DFT results

| Crystal | Space group | System | Method | Remark | Result |
|---|---|---|---|---|---|
| zinc-blende CdTe | F-43m | F on Te's site, net spin 1 μB at charge 0 and 0 μB at charge -1 | HSE06 hybrid DFT | one charge is never the lowest (negative U); it has rearranged away from the named sites; from an extrapolated curve; such barriers missed their lab check, and real ones can be far lower | hole capture barrier E_b (classical, CCD, initial charge state q = -1) 0.22 eV |
| amorphous In-Ga-O with In:Ga = 3:1 | - | In atom (bonded to 5 O at 2.08 to 2.17 Å), defect-free, quenched sample 5 | r2SCAN meta-GGA | such values missed their lab check, which had only other elements; a learned potential made the glass | ¹¹⁵In nuclear quadrupole coupling constant (C_Q) 142 MHz; η_Q 0.77 |
| single aluminum adatom on rhodium (111) subjected to 3% in-plane biaxial compression | - | - | transition-state theory on PBEsol | not checked against measurements; only a scale, as the barrier is under 3 kT | adatom hop rate per path along the easy diffusion direction at 400 °C 2.5e+11 s⁻¹ |
| Ir(111), with a quarter layer of O in fcc hollows (2×2) | - | band of the bend of CH bonded to two C and Ru (mixed with the C-C stretch of CH bonded to two C and Ru; the highest in wavenumber of 7 such; 3 modes per cell) at the reacting site after the step RuCp2 → C10H9Ru* + H* (RuCp2 dissociates at a C-H bond of a ring), 1.0 nm² cell | DFT (PBEsol) | such values missed their lab check in r2SCAN+rVV10; the product may have lower forms | intensity-weighted average harmonic wavenumber 1386 cm⁻¹ |
| Al(100) surface carrying 18.9 adsorbed sulfur atoms per nm², with no termination before adsorption | - | 1.27 nm² cell | r2SCAN+rVV10 | a rebuilt layer, which a real surface needn't reach; from a provisional projection | S-Al ICOHP (avg.), added S attached to 3 Al -4.91 eV; avg. S-Al bond order from ICOBI, added S on 3 Al 0.67 |
| adsorbed MoCl4 on Mo(321) with preadsorbed H at 10.8 atoms/nm² | - | 1.11 nm² cell | rev-vdW-DF2 | an adsorbed state may be short-lived; it may split as it lands | adsorbate net charge from Bader charge analysis -1.47 e; change in work function due to adsorption -0.02 eV; highest adsorbate normal-mode frequency (harmonic approximation) 293 cm⁻¹ |
| (100)-oriented LiF surface | - | ligand transfer F* + GaCl3 → Cl* + GaFCl2, which hands Cl to a top Li atom (originally bonded to 5 F), 1.18 nm² cell | RPBE//r2SCAN+rVV10 | not checked against measurements | ΔE_ads before reaction (negative if bound) -0.35 eV; overall reaction energy for the lowest-energy surface structure found, separated reactants to separated products 0.78 eV |
| Ru at the Σ17 symmetric tilt GB in fcc Cu with boundary plane (410) and tilt axis [001] | - | substituting for Cu, 3.79 solute atoms per nm² | r2SCAN + Landauer transport | this method missed its lab check on pure metals' clean boundaries; what a magnetic solute adds depends strongly on the functional; the functionals differ on the solute's moment; may not be converged | ΔRA relative to the clean boundary 0.314 fΩ m²; areal resistance 0.443 fΩ m²; R̄ 33.4 %; Landauer conductance divided by cross-sectional area 0.7554 ×10¹⁵ S/m² |